1. adsorbed Ru monomer on Ta(110) stretched biaxially by 3%: r2SCAN+rVV10 distance to the nearest Ta atom (at its lowest site) 2.41 Å, height above the clean surface's outermost atom (at its lowest site) 1.66 Å, Bader charge (at its lowest site) -1.03 e, magnitude of its Hirshfeld spin moment (at its lowest site) 0.00 μB
2. lone S atom on otherwise adsorbate-free θ-TaN(0001) with Ta as the outermost layer: rev-vdW-DF2 distance to the nearest Ta atom (at the easiest hop's saddle) 2.39 Å, height above the clean surface's outermost atom (at the easiest hop's saddle) 1.88 Å, Bader charge (at the easiest hop's saddle) -0.99 e, magnitude of its Hirshfeld spin moment (at the easiest hop's saddle) 0.00 μB